Crystal  Space group  Case  Method  Remark  Result
HfZrO4  Pc  Mg on Hf's site next to interstitial H, net spin 1 μB at charge 0 and 0 μB at charge -1, in a metastable form at charge 0  HISS  one charge is never the lowest (negative U); the carrier changes its orbital on the way; the host also self-traps holes; such barriers missed their lab check, and real ones can be far lower  Marcus barrier for hole capture in charge state -1 0.03 eV
hexagonal La$_{2}$O$_{3}$  -  Ge incorporated on the La sublattice, net spin moment: 0 μB for charge -1, 1 μB for charge -2  DD-r2SCAN  one charge is never the lowest (negative U); one vibration describes it poorly; the host also self-traps holes; from an extrapolated curve; such barriers missed their lab check, and real ones can be far lower  Marcus barrier for hole capture in charge state -2 1.18 eV
α-Ge  -  As-P pair (As$_\text{Ge}$–P$_\text{Ge}$), spin state with total moment 1 μB for defect charge +1 and 0 μB for defect charge 0, metastable form of the defect at charge 0  HSE  the pair isn't bound at some charges; such barriers missed their lab check, and real ones can be far lower  Marcus-theory energy barrier to electron capture, initial charge +1 0.07 eV; classical hole-capture energy barrier from the crossing of the configuration-coordinate curves, initial charge 0 0.09 eV; Marcus barrier for hole capture in charge state 0 0.11 eV
zinc-blende Si$_{0.5}$Ge$_{0.5}$  -  P-vacancy pair (P$_\text{Ge}$–V$_\text{Ge}$), ordered alloy, total magnetic moment 1 μB for q = 0 and 0 μB for q = -1  r²SCAN  the same atoms are lower as another defect; it has rearranged away from the named sites; a lower electronic state was found; the carrier changes its orbital on the way; one vibration describes it poorly; from an extrapolated curve; such barriers missed their lab check, and real ones can be far lower  Marcus barrier for hole capture in charge state -1 0.05 eV
diamond cubic Si  Fd-3m  Ga on Si's site next to interstitial Cr, net spin 4 μB at charge +1 and 5 μB at charge 0  HISS  the carrier changes its orbital on the way; such barriers missed their lab check, and real ones can be far lower  Marcus barrier for hole capture in charge state 0 0.32 eV
α-quartz O$_{2}$Si  P3$_{2}$21  B in an interstitial position, spin state with total moment 0 μB for defect charge +1 and 1 μB for defect charge 0, metastable form of the defect at charge +1  DD-r2SCAN  one charge is never the lowest (negative U); such barriers missed their lab check, and real ones can be far lower  Marcus-theory energy barrier to electron capture, initial charge +1 1.01 eV
cubic GaP  -  Rh incorporated on the Ga sublattice, net spin moment: 3 μB for charge -1, 2 μB for charge -2  HSE  such barriers missed their lab check, and real ones can be far lower  Marcus-theory energy barrier to electron capture, initial charge -1 0.09 eV
monoclinic Ga$_{2}$O$_{3}$  -  P incorporated on the O sublattice, O site with 3 Ga ligands, mean bond length 1.91 Å, net spin moment 0 μB when the charge is +3 and 1 μB when it is +2, metastable geometry at charge +3  HISS  it has rearranged away from the named sites; one charge is never the lowest (negative U); other motions may carry the capture; one vibration describes it poorly; the host also self-traps holes; from an extrapolated curve; such barriers missed their lab check, and real ones can be far lower  Marcus barrier for hole capture in charge state +2 0.10 eV
cubic AsB  -  Sc incorporated on the B sublattice, net spin moment: 1 μB for charge +1, 0 μB for charge 0  HSE  it has rearranged away from the named sites; other motions may carry the capture; from an extrapolated curve; such barriers missed their lab check, and real ones can be far lower  Marcus-theory energy barrier to electron capture, initial charge +1 0.90 eV
cubic Y2O3  Ia-3  Al on Y's site, on the Y site with 6 O neighbours at a mean 2.28 Å, net spin 0 μB at charge 0 and 1 μB at charge -1  HISS  from an extrapolated curve; such barriers missed their lab check, and real ones can be far lower  Marcus-theory energy barrier to electron capture, initial charge 0 0.14 eV
alpha-Al2O3  R-3c  As on O's site, net spin 0 μB at charge +1 and 1 μB at charge 0  HSE  a lower electronic state was found; other motions may carry the capture; one vibration describes it poorly; such barriers missed their lab check, and real ones can be far lower  Marcus barrier for hole capture in charge state 0 0.37 eV
rutile O$_{2}$Ti  P4$_{2}$/mnm  Tc incorporated on the Ti sublattice, net spin moment: 2 μB for charge +1, 3 μB for charge 0  HISS  the carrier changes its orbital on the way; depends on the cell's size; the host also self-traps holes; such barriers missed their lab check, and real ones can be far lower  Marcus barrier for hole capture in charge state 0 0.08 eV
wurtzite GaN  P6$_{3}$mc  Mn-vacancy pair (Mn$_\text{Ga}$–V$_\text{N}$), net spin moment: 3 μB for charge +2, 4 μB for charge +1  r²SCAN  the carrier changes its orbital on the way; such barriers missed their lab check, and real ones can be far lower  Marcus-theory energy barrier to electron capture, initial charge +2 0.87 eV; classical hole-capture energy barrier from the crossing of the configuration-coordinate curves, initial charge +1 0.10 eV; Marcus barrier for hole capture in charge state +1 0.09 eV
bixbyite In$_{2}$O$_{3}$  Ia$\bar{3}$  Mn incorporated on the In sublattice, In site with 6 O ligands, mean bond length 2.18 Å, net spin moment 3 μB when the charge is +1 and 4 μB when it is 0, metastable geometry at charge 0  DD-r2SCAN  the host also self-traps holes; such barriers missed their lab check, and real ones can be far lower  Marcus barrier for hole capture in charge state 0 0.15 eV
rutile O$_{2}$Sn  P4$_{2}$/mnm  S incorporated on the O sublattice, spin state with total moment 0 μB for defect charge +6 and 1 μB for defect charge +5, metastable form of the defect at charge +5  HISS  it has rearranged away from the named sites; one charge is never the lowest (negative U); the same atoms are lower as another defect; an unsure charge correction; one vibration describes it poorly; from an extrapolated curve; such barriers missed their lab check, and real ones can be far lower  Marcus-theory energy barrier to electron capture, initial charge +6 0.18 eV; Marcus barrier for hole capture in charge state +5 0.03 eV
m-O$_{2}$Zr  -  Nb incorporated on the Zr sublattice, net spin moment: 0 μB for charge +1, 1 μB for charge 0  HSE  the host also self-traps holes; such barriers missed their lab check, and real ones can be far lower  Marcus barrier for hole capture in charge state 0 2.36 eV
sphalerite (SZn)  -  Pb incorporated on the Zn sublattice, net spin moment: 0 μB for charge +2, 1 μB for charge +1  HISS  such barriers missed their lab check, and real ones can be far lower  Marcus-theory energy barrier to electron capture, initial charge +2 2.02 eV; classical hole-capture energy barrier from the crossing of the configuration-coordinate curves, initial charge +1 0.06 eV; Marcus barrier for hole capture in charge state +1 0.04 eV